the transition state of the gas-phase oxidative addition Pt(CH3)2(CO) + HBr → PtH(CH3)2Br(CO), singlet path by ωB97X-D3(BJ) → r(Br–H) for the bond being broken 1.86 Å, Mayer bond index of the breaking Br···H bond 0.37, distance between the Pt and Br atoms of the bond being made 2.55 Å, Pt–Br Mayer bond order (forming bond) 0.54, distance between the Pt and H atoms of the bond being made 1.59 Å, Pt–H Mayer bond order (forming bond) 0.67